When Cs2MgGe4 (space group Cmcm) is calculated with DFT-r2SCAN, the V/N is 36.8 Å³ per atom.